Computed values

With PBE+U, we obtain for Pd(100)|NiO|MgO at +1.45% strain a work function of 3.38 eV, an ordering energy of 78.6 meV, a film's stress of -9.32 N/m and a work of separation of 0.804 J/m².